DFT results

| compound | symmetry | system | functional | surface energy γ [J/m2] |
|---|---|---|---|---|
| Cu(OH)F | P2$_1$/c | (11$\bar{1}$) surface, outermost layer F, subsurface Cu | r2SCAN+rVV10 | 0.66 |
| Al$_5$C$_3$N | P6$_3$mc | (21$\bar{3}$0) surface, outermost layer Al$_3$CN, subsurface Al$_4$C$_4$ | r2SCAN | 1.83 |
| Ti$_2$GeSi$_3$ | C222$_1$ | (130) surface, outermost layer Ti$_2$GeSi$_3$, subsurface Ti$_2$GeSi$_3$ | r2SCAN | 1.70 |
| PrMn$_2$Si$_2$ | I4/mmm | (101) surface, outermost layer half a plane of Pr, subsurface Mn | r2SCAN | 1.63 |
| Rb$_2$ZnH$_4$ | Pnma | (001) surface, outermost layer Rb, subsurface 2 H | r2SCAN | 0.21 |
| Ag$_2$ZnP$_2$O$_7$ | P4$_2$/mnm | (100) surface, outermost layer AgO$_2$, subsurface AgP$_2$O$_2$ | r2SCAN | 0.85 |
| CaMg4Sn2 | P42/mnm | (100) surface, ending in half a plane of Ca over Mg | r2SCAN | 0.81 |
| NaCl-type NpP | - | (100) surface, outermost layer NpP, subsurface NpP | r2SCAN | 0.90 |